First-principles data

| compound | symmetry | system | theory | remark | result |
|---|---|---|---|---|---|
| Cu₂PI | P3m1, No. 156 | - | PBEsol+D3(BJ) | - | formation energy from the elements 0.1 eV/atom |
| Al₃N₂As | P3m1, No. 156 | - | PBEsol | - | volumetric mass density 3.763 g/cc; ⟨d_NN⟩ 1.988 Å; lattice parameter a 3.268 Å; lattice parameter c 8.773 Å; mean bond length between the N site and its 4 nearest neighbours 1.946 Å |
| GeSi5C6 | P31m | on the lattice of SnSi5C6 | PBEsol | - | ⟨d_NN⟩ 1.923 Å; mean bond length between the Ge site and its 4 nearest neighbours 2.003 Å |
| MoWO₆ | P4/mmm, No. 123 | biaxial ε_∥ = +1%, (001) plane | LDA | - | cell volume per atom 14 Å3/atom |
| InC | P6₃mc, No. 186 | - | SevenNet-0 (machine-learned potential) | without LO-TO splitting | ω_max(Γ) 459 1/cm |
| Pb₄As | I4/mmm, No. 139 | shear strain of +4.5% between the [100] and [001] directions | PBEsol | - | DOS within ~0.2 eV of E_F 0.505 states/eV per atom; energy difference ΔE with respect to the unstrained lattice 3.788 meV atom⁻¹; shearing stress 0.983 GPa |
| SnHfSi₂O₈ | Pmmm, No. 47 | - | MACE-MPA-0 (machine-learned potential) | without LO-TO splitting | ω_max(Γ) 822 1/cm |
| Ti3Sn | Pm-3m | -0.75% uniaxial strain along [001] | PBEsol | - | DOS within ~0.2 eV of E_F 1.361 states/eV per atom; mean carrier speed at the Fermi energy 1.929 10⁵ m/s; energy difference ΔE with respect to the unstrained lattice 0.066 meV atom⁻¹; uniaxial stress (tension positive) -0.128 GPa |
| GeBi₂SeTe₃ | Imm2, No. 44 | - | PET-OMat-S (machine-learned potential) | - | formation energy from the elements -0.1 eV/atom |
| Ge₂SSe | R-3m, No. 166 | - | r2SCAN | - | cell volume per atom 21 Å3/atom |
| ZrTaSiGe | Pm, No. 6 | - | PET-MAD-S 1.6 (machine-learned potential) | - | cell volume per atom 17 Å3/atom |
| In₂Al₂AsSb₃ | Pmm2, No. 25 | - | PBE | - | lowest optical phonon frequency at Γ (imaginary shown as negative) 41.23 1/cm |